1. aqueous cleavage of the Si-O bond of Si(CH=CH2)(OH)2-OSiH3 (a cluster model of a low-k film or a silane's monolayer) by HF2⁻, 3 additional explicit water molecules, 1 M etchant, associative mechanism: LC-ωPBE-D3(BJ)/SMD//B3LYP-D4 (remark: this method missed its lab check; the change with temperature is unreliable) log10(k_Eyring/s⁻¹) per bond at 80 °C with 1 mol/L etchant 2.7